First-principles data

[LDA] FeNi₂MgN (#123): volume = 10.4 Å3/atom
[HSE06] ordered Cs₀.₅K₀.₅HI₂ (#97), at 1.5 gigapascals: calculated E_gap = 4.61 eV
[SevenNet-l3i5 (machine-learned potential)] ScPt₂Si₂ (#139) (remark: without LO-TO splitting): top zone-centre optical mode = 500 1/cm
[r2SCAN] K3Cu3P2 (R-3m), at 2 GPa: lowest zone-center optical phonon frequency (negative if imaginary) = 93.30 1/cm